compound & space group & case & method & remark & surface formation energy [J/m2] \\
\hline
NbAs (niobium arsenide) & P-6m2 & (11-20) surface plane & r²SCAN & - & 2.06 \\
DySe2 (dysprosium diselenide) & P4/nmm & (110) surface plane & r2SCAN+rVV10 & - & 0.69 \\
ordered Hf0.2Zr0.8C & I4/mmm & (001) surface plane & r²SCAN & - & 1.70 \\
V3W3B8 & Pmm2 & (112) surface & r²SCAN & - & 2.49 \\
Be15RuO16 & Cm & (010) surface plane & r²SCAN & - & 1.20 \\
Na2HgSnTe4 & I-4 & (010) surface plane & r2SCAN+rVV10 & may be polar & 0.33 \\
V2Ru3Be & P-3m1 & (21-32) surface plane & r²SCAN & - & 3.24 \\
Tl2TiO3 & Pnma & (011) surface plane & r²SCAN & perhaps lowered by a distortion & 0.30 \\
Cd3TeS2 & Fdd2 & (132) surface plane & r²SCAN & - & 0.37 \\
NiRh3 & I4/mmm & (112) surface plane & r²SCAN & - & 2.13 \\
CaCdSeS & P3m1 & (10-13) surface & r2SCAN+rVV10 & - & 0.57 \\
NiPdSi2 & Pmc21 & (110) surface plane, spin polarisation off & r²SCAN & - & 1.41 \\
Y2NiIr3 & R-3m & (11-23) surface, no spin & r²SCAN & - & 1.96 \\
Co2Ni13 & P-1 & (11-3) surface plane & r²SCAN & - & 2.17 \\
MgHf3N4 & I4/mmm & (001) surface & r2SCAN+rVV10 & - & 1.85 \\
La3AuO & Pnma & (031) surface plane & r²SCAN & - & 0.88 \\
Ti2CdN & P63/mmc & (10-10) surface & r²SCAN & - & 1.76 \\
Ta2Nb3Mo2 & R-3m & (10-11) surface plane & r²SCAN & - & 2.83 \\
MgAg2Au & I4/mmm & (111) surface plane & r²SCAN & - & 1.04 \\
Si7C & P-43m & (100) surface plane & r2SCAN+rVV10 & - & 1.48 \\
LiAg7Mg16Ga8Te32 & I-42m & (103) surface plane & r²SCAN & - & 0.47 \\
Al5O6(BO3) & Cmc21 & (011) surface plane & r2SCAN+rVV10 & may be polar & 1.78 \\
CuSbAs2 & I-42d & (001) surface plane & r2SCAN+rVV10 & - & 0.63 \\
orthorhombic barium orthosilicate & - & (210) surface plane & r2SCAN+rVV10 & - & 0.98 \\